Task: estimate the r2SCAN+U result for Cu<sub>3</sub>ZnV<sub>4</sub>O<sub>14</sub> (space group P1) (temperature: 100).
Answer: Γ<sub>4ph</sub>/Γ<sub>total</sub> of heat-carrying phonons at 100 K (r2SCAN+U, BTE) 20.3 % and MFP above which phonons contribute half of κ<sub>L</sub> at 100 K from the Boltzmann transport equation with r²SCAN+U 48.5 nm

Q: What does r2SCAN+U give for K<sub>2</sub>CoV<sub>2</sub>O<sub>7</sub> (space group P-42<sub>1</sub>m) (temperature: 100)?
A: The Γ<sub>4ph</sub>/Γ<sub>total</sub> of heat-carrying phonons at 100 K (r2SCAN+U, BTE) is 13.2 % and the MFP above which phonons contribute half of κ<sub>L</sub> at 100 K from the Boltzmann transport equation with r²SCAN+U is 60.3 nm.